SiOₓ (amorphous, x = 1.5, cell formula Si44O66), reaction Si-Si + H2 → Si-H + H-Si of one molecule with one Si-Si bond, at one 2.36 Å bond selected for low transition-state energy, attacked Si coordinated by 2 O and 2 Si, leaving Si by 2 O and 2 Si, its other bonds at 97°, 115° and 117° to the breaking bond by transition-state theory on r2SCAN+rVV10 (remark: not checked against measurements; the glass is a bond-switching model; other bonds change too; the highest of 2 saddles; no tunnelling or back reaction) => pre-exponential factor including the ZPE term at 900 °C (log10 of the value in s⁻¹) 12.5
the transition state of the gas-phase reaction CoCp2 + Si(NH2)4 → Co(NH2)Cp + Si(NH2)3(cyclo[CHCHCHCHCH]), quartet path; second reactant: a molecular model of an amino group; surface modeled: silicon nitride by ωB97X-D3(BJ) (remark: another of the model's groups binds in the highest saddle, which may lie too low) => magnitude of ν_imag 181 cm-1, cobalt–nitrogen interatomic distance for the additional bond joining the reactants 2.10 Å, Co-N MBO (additional reactant–reactant bond) 0.47, net Hirshfeld charge on the first reactant moiety -0.13 e, fragment spin population of reactant 1 2.86
monoclinic (P21/c) ZrO2 with La on 6.25% of the cation sites and W on 3.12% of the cation sites, stress-free, one quasi-random Zr29La2WO64 cell by r2SCAN meta-GGA (remark: not checked against measurements) => total energy difference with respect to the polar Pca2_1 polymorph -28.5 meV per formula unit
gaseous Sb(OH)(OiPr)2, name: hydroxodiisopropoxoantimony by binary-encounter-Bethe (BEB) theory on G0W0 levels//ωB97X-D3(BJ) (remark: not checked against measurements) => electron energy E_max at peak ionization cross section 77 eV
W2C (P-31m), dissolved Rh, rich limits set by the pure elements or spontaneous vacancies, ignoring other compounds by PBEsol on r2SCAN geometries (remark: not checked against measurements) => equilibrium interstitial diffusion activation energy Q in the W-rich limit, measured from its lowest-energy site 4.81 eV, equilibrium interstitial diffusion activation energy Q in the C-rich limit, measured from its lowest-energy site 4.92 eV
Mn_3 on single-layer WS2, lowest-energy isomer identified, without surface reaction by GGA-PBEsol (remark: the same calculation in r2SCAN+rVV10 missed its lab check; its magnetic state differs between methods) => Eb/n relative to isolated adatoms (positive = attractive) 0.79 eV
Rh(111) surface under thermal ALD of Rh with [RhCl(PF3)2]2, O2 and CH3OH supplied in turn, doses: 10 Pa for 2 s then 100 Pa for 10 s then 100 Pa for 10 s, with 5 s purges by a mean-field microkinetic model on r2SCAN+rVV10//rev-vdW-DF2 (worse than guessing on published processes) (remark: this model missed its lab check; the slab's lower magnetic state isn't used; no growth of Rh, with solid RhO2 favoured; that may be false, as this functional puts deposition too far uphill) => net Rh loading per cycle at T = 200 °C 0.00 atoms/nm²
AlN (aluminum nitride), Al-site Na, charge +1, spin 3/2, about C3v symmetry, nucleus: N with 4 Al at 1.87 to 1.90 Å, 2.85 Å from the atom with the most spin, mean of 6 alike by HSE06 hybrid DFT => ¹⁴N principal hyperfine coupling constant (smallest in magnitude) 0.13 MHz, intermediate-magnitude principal value of the ¹⁴N hyperfine tensor 0.14 MHz, principal ¹⁴N hyperfine coupling constant of largest magnitude 2.79 MHz, core-polarization correction to the ¹⁴N Fermi-contact hyperfine coupling -0.82 MHz
aminated m-HfO2(001) (3.8 μ-NH2 nm⁻², 3.8 μ-OH nm⁻²), Mo atom (bonded to 2 O and 2 Cl, and to O of the surface) of intact adsorbed MoO2Cl2, θ = 0.95 nm⁻² by HSE06 ΔSCF on r2SCAN+rVV10 geometries (remark: its lab check passed, but had no case like this; the surface is metastable, as it has a lower form; its calibration, in a metal, may not carry over; less sure, as electrons probably drifted into a level that the hole pulls down; functionals disagree widely; less sure for a transition metal in a compound) => Mo 3d5/2 core ionization energy (relative to the vacuum level of the surface with no adsorbate, calibrated using one experimental peak) 237.63 eV
ordered In0.25Al0.75P (#215), P-site B, ordered phase of the alloy by HSE06 hybrid DFT (remark: a charge may not be stable) => max. stable charge state q 1 e
amorphous Ga-Zn oxide (Ga:Zn = 1:1), O atom (bonded to 2 Ga and 1 Zn; 2.57 Å from the defect) at an O vacancy with one H 4.0 Å away (charge -1; as H on metal; the missing O was bonded to 2 Ga and 2 Zn; the metals nearest to the vacant site are Ga at 1.3 Å, Zn at 1.8 Å, Zn at 2.1 Å, Zn at 3.2 Å and Zn at 3.4 Å) by r2SCAN meta-GGA (remark: such values missed their lab check; a learned potential made the glass; metals trap two of the electrons) => C_Q (e²qQ/h) of ¹⁷O 4.35 MHz, electric field gradient asymmetry parameter 0.47
GaAs (gallium(III) arsenide), C interstitial, spin magnetic moments of 1 and 2 μB in charge states +1 and 0, respectively, metastable in charge state +1 by HSE06 hybrid DFT (remark: the spin is unsure; such energies were too low in their lab check) => vertical PL energy, conduction band electron captured by the defect at q = +1 0.97 eV, vertical absorption energy for exciting an electron from the defect at charge 0 to the conduction band 1.26 eV, vertical luminescence energy for valence-band hole capture, initial defect charge 0 0.09 eV, Franck-Condon photoionization energy for hole release from charge +1 0.38 eV